DFT results

When the RuPtGeSi (100) surface (space group P21, monoclinic) (9.6 Å thin film) is calculated with PET-OMAD-S (machine-learned potential), the γ_surf is 1.01 J m⁻².
We ran GGA-PBE on a neutral chromium vacancy (V_Cr) in C15 NbCr2 (space group Fd-3m, cubic) (Cr-rich case, periodic cell with 24 atoms) and found that its ΔEf is 2.63 eV.